DFT results

crystal & system & theory & remark & result \\
\hline
polar o-phase (Pca21) ZrO2 (101) film with 8 layers of metal ions and vacuum on both sides & polar axis c, with 3 × (O replaced by NH) on each face per 37 Å² cell & r²SCAN+rVV10 & not checked against measurements; it may have no barrier to the lower form; only metastable & average bond length d_avg of O coordinated to 3 metal atoms at the surface with positive polarization charge 2.13 Å; average Bader charge of O_3c on the P+ surface -1.37 e \\
(0001) slab in vacuum with 10 cation layers cleaved from bulk wurtzite GaN (space group P6_3mc) & 2×2 cell, with 3 × (OH⁻ added on the positive face and H⁺ added on the negative face) per 35 Å² cell & r²SCAN+rVV10 & not checked against measurements & average bond length d_avg of O coordinated to 3 metal atoms at the surface with positive polarization charge 1.99 Å; average Bader charge of O_3c on the P+ surface -1.30 e; average bond length d_avg of O coordinated to 4 metal atoms at the surface with positive polarization charge 2.06 Å; average Bader charge of O_4c on the P+ surface -1.32 e \\